Calculated properties

tetragonal GeO2(110)/tetragonal AlGaAs2(100) [zincblende (110)] stack / r²SCAN+rVV10 / work of separation: 1.02 J/m2 / shortest distance across the interface: 1.80 Å / interface dipole potential: 1.71 eV
Cmcm YSi(111) on Fm-3m Ir2P(110) / r²SCAN+rVV10 / work of separation: 3.52 J/m2 / shortest distance across the interface: 2.37 Å / ΔΦ (film relative to the substrate): -1.45 eV
InP0.0625Sb0.9375/In0.5625Ga0.4375Sb heterostructure, coherently strained to (001)-oriented In0.625Ga0.375Sb / HSE06 + SOC / conduction-band edge of the second layer above that of the first layer: 0.0275 eV / valence-band edge of the first layer above that of the second layer: 0.0284 eV / computed band gap of the first layer: 0.0751 eV / computed band gap of the second layer: 0.131 eV
tetragonal YSi2(001)/fluorite CaF2(110) stack, coincidence cell 2 / r²SCAN+rVV10 (remark: this method failed a lab check: work of separation) / work of separation: 0.458 J/m2
Fm-3m KCl(100) on Pm-3m BaSnO3(100) / r²SCAN+rVV10 / work of separation: 0.883 J/m2 / shortest distance across the interface: 2.54 Å / interface dipole potential: -0.604 eV
I41/amd Sn(100) on Pm-3m HoHg(110), fit 2 / r²SCAN+rVV10 / work of separation: 1.76 J/m2 / shortest distance across the interface: 2.88 Å / ΔΦ (film relative to the substrate): 0.299 eV
fcc Ag(110)/α-V2C(110) stack / r²SCAN+rVV10 / work of separation: 3.48 J/m2 / shortest distance across the interface: 2.66 Å / ΔΦ (film relative to the substrate): 0.360 eV
GaN/a-Al0.8Mg0.2O1.4 interface / r²SCAN with hybrid band edges (remark: a learned potential made the glass; this method failed a lab check: barrier for electrons) / ΔE_c (insulator relative to the semiconductor): 2.44 eV